{"compound": "MgMoN2", "space_group": "P63/mmc", "system": "(11-20) surface, 4.3 Å film", "method": "r2SCAN+D3(BJ)", "specific surface energy [J m⁻²]": 3.58}
{"compound": "Na2LiCoH6(110)", "space_group": "Fm-3m", "system": "9.9 Å film", "method": "SOGGA", "valence band maximum below the vacuum level [eV]": 4.26}
{"compound": "NbMo3S7Se", "space_group": "Pm", "system": "bismuth on the molybdenum site (BiMo) (next to 6 S), 1 in 6", "method": "TM", "remark": "doubtful: it includes the strain energy of another functional's geometry", "substitution energy [eV]": 4.98}
{"compound": "wurtzstannite Cu2HgGeS4", "method": "PBEsol+D3", "theoretical largest spacing between adjacent energy levels near the Fermi level [eV]": 0.299, "theoretical E_LUMO − E_HOMO [eV]": 0.299, "experimental value": "band gap 1.6 eV (high-temperature orthorhombic)"}
{"compound": "In3Al2P3Sb2", "space_group": "Cm", "method": "PET-MAD-S 1.6 (machine-learned potential)", "lowest zone-center optical phonon frequency (negative if imaginary) [1/cm]": 42.05}
{"compound": "BaRhPtIn2", "space_group": "P4/nmm", "system": "neutral rhodium vacancy (VRh), 30-atom cell, from the pure elements", "method": "r2SCAN+SOC", "remark": "doubtful: it includes the strain energy of another functional's geometry", "ΔEf [eV]": 0.69}
{"compound": "LiAlP2S6", "system": "Se substituting for P in a sheet, 1 in 8", "method": "DFT-PBEsol", "remark": "doubtful", "valence band maximum below the vacuum level [eV]": 5.52}
{"compound": "wolframite-type nickel molybdate", "space_group": "P2/c", "system": "calcium on the molybdenum site (CaMo), 25% Ca", "method": "LAK", "remark": "not the ground state", "total spin magnetic moment of the cell [μB]": 4, "maximum local spin moment [μB]": 1.030}
{"compound": "Sn5SiGe6", "space_group": "P1", "system": "neutral tin vacancy (VSn) (next to 1 Ge and 3 Sn), 24-atom cell, from the pure elements", "method": "DFT-PBEsol", "ΔEf [eV]": 1.39}
{"compound": "Y8PSe4S3", "space_group": "R-3m", "method": "HSEsol", "density of states N(E) averaged over approximately EF ± 0.4 eV [states/eV per atom]": 0.324}
{"compound": "PtAuAgZn", "space_group": "P4mm", "system": "Ni substituting for Pt, 1 in 8", "method": "DFT-PBEsol", "density of states N(E) averaged over approximately EF ± 0.4 eV [states/eV per atom]": 0.305}
{"compound": "Mg2YAg", "space_group": "Cmcm", "system": "hafnium on the yttrium site (HfY), 1 in 8", "method": "PET-OMat-S (machine-learned potential)", "substitution energy [eV]": 1.40}
{"compound": "RbTlIn2I2Cl2", "space_group": "P2/m", "method": "DFT-HSE06", "Debye temperature from elastic wave velocities [K]": 111.4}
{"compound": "Cd3Se2Te", "space_group": "I-4m2", "system": "neutral selenium interstitial (Se_i), 30-atom cell", "method": "DFT-HSE06", "theoretical largest spacing between adjacent energy levels near the Fermi level [eV]": 1.404, "theoretical E_LUMO − E_HOMO [eV]": 1.404}
{"compound": "Ca2Zn7Ga", "space_group": "P-4m2", "system": "neutral Ga interstitial, 30-atom cell", "method": "DFT-HSE06", "density of states N(E) averaged over approximately EF ± 0.4 eV [states/eV per atom]": 0.331}
{"compound": "Ti4CrWGa4", "space_group": "P4/m", "method": "DFT-r2SCAN", "density of states N(E) averaged over approximately EF ± 0.4 eV [states/eV per atom]": 0.572, "spin polarization P close to the Fermi level [%]": -16.48, "maximum local spin moment [μB]": 3.512, "Ti2CrGa2–Ti2WGa2 mixing energy (P4/mbm endmembers as reference) [meV per atom]": -30.80}
{"compound": "Ba2Al", "space_group": "P-62m", "system": "tin on the aluminum site (SnAl) (3-fold site), 16.7% Sn", "method": "DFT-PBEsol", "density of states N(E) averaged over approximately EF ± 0.4 eV [states/eV per atom]": 1.110}
{"compound": "Fe3InPb2", "space_group": "Cmmm", "method": "PBEsol+DMFT", "largest persistent d-electron local moment in the paramagnet [μB]": 2.080, "largest instantaneous d-shell moment m_inst [μB]": 2.471}
{"compound": "BaCuSi(100)", "space_group": "P4/nmm", "system": "10.4 Å film", "method": "r2SCAN+SOC", "remark": "doubtful: it includes the strain energy of another functional's geometry", "specific surface energy [J m⁻²]": 0.73}
{"compound": "TiW2Mn", "space_group": "P4/nmm", "method": "DFT-PBEsol", "heat of formation [eV per atom]": -0.13}
{"compound": "CaAgAu3P2", "space_group": "Amm2", "method": "PET-MAD-S 1.6 (machine-learned potential)", "mean atomic volume [Å³/atom]": 19.0}
{"compound": "NbW2", "space_group": "Cmmm", "system": "(010) surface, 13.5 Å film", "method": "DFT-r2SCAN", "work function Φ [eV]": 4.61}
{"compound": "MgHf3N(110)", "space_group": "Cmcm", "system": "9.4 Å film", "method": "DFT-PBEsol", "specific surface energy [J m⁻²]": 2.26}
{"compound": "In3Ga2P3Sb2", "space_group": "Cm", "method": "PET-OMat-S (machine-learned potential)", "lowest zone-center optical phonon frequency (negative if imaginary) [1/cm]": 40.27}
{"compound": "ZrTi2Pt9", "space_group": "P4/mmm", "system": "hafnium on the titanium site (HfTi), 1 in 4", "method": "DFT-r2SCAN", "remark": "doubtful: the average over energy may be far from the value at the Fermi level itself, and can even change the other way", "density of states N(E) averaged over approximately EF ± 0.4 eV [states/eV per atom]": 0.440}
{"compound": "FrMnBr3(10-10)", "space_group": "P6_3/mmc", "system": "6.6 Å film", "method": "HSE12s", "remark": "not the ground state", "maximum local spin moment [μB]": 4.702}
{"compound": "Sc4RhGa3(110)", "space_group": "P4/mmm", "system": "11.6 Å film", "method": "DFT-HSE06", "remark": "doubtful", "density of states N(E) averaged over approximately EF ± 0.2 eV [states/eV per atom]": 0.470}
{"compound": "chromium selenide bromide", "space_group": "P3m1", "system": "atomically thin sheet, 3 layers", "method": "DFT-HSE06", "net spin moment [Bohr magnetons per atom]": 1.00}
{"compound": "CrRh7", "space_group": "Fm-3m", "method": "HISS", "density of states N(E) averaged over approximately EF ± 0.4 eV [states/eV per atom]": 0.663, "spin polarization P close to the Fermi level [%]": 7.27, "maximum local spin moment [μB]": 3.598}
{"compound": "manganese orthogermanate", "system": "thin (010)-oriented layer, about 14 Å thick, with Mg for the outermost Mn", "method": "DFT-HSE06", "valence band maximum below the vacuum level [eV]": 5.27}
{"compound": "KTlCu2Cl4(010)", "space_group": "I222", "system": "14.7 Å film", "method": "DFT-r2SCAN", "E_vac − E_CBM [eV]": 3.02}
{"compound": "Hf4SSe7", "space_group": "Pm", "system": "neutral selenium vacancy (VSe) (site 3 of 7), 24-atom cell, from the pure elements", "method": "PET-OMat-S+D3(BJ) (machine-learned potential)", "ΔEf [eV]": 3.61}